First-principles data

r2SCAN gives Ba2CeTi3H3O6 in No. 194 a bulk modulus of 123 GPa. r²SCAN+U predicts that Co2IBr3 in No. 5 has a bulk modulus of 9 GPa. r2SCAN predicts that TiNbVAl in F-43m has a bulk modulus of 131 GPa. r2SCAN predicts that LaFeC2 in No. 9 has a bulk modulus of 137 GPa. r²SCAN+U predicts that Mg4Ni2TcO8 in No. 59 has a bulk modulus of 153 GPa. r2SCAN predicts that ZrMn2GaGe in No. 107 has a bulk modulus of 104 GPa. r2SCAN gives Mn2TiTe4 in No. 65 a bulk modulus of 39 GPa. r²SCAN+U gives Ni2V2O7 in P21/c a bulk modulus of 116 GPa. r2SCAN gives PbIr4Te3 in No. 194 a bulk modulus of 155 GPa. r²SCAN+rVV10 gives MgCr2Te4 in No. 227 a bulk modulus of 55 GPa. r2SCAN predicts that Rh2RuO6 in No. 136 has a bulk modulus of 267 GPa. r2SCAN predicts that Ba3IrO6 in No. 14 has a bulk modulus of 102 GPa.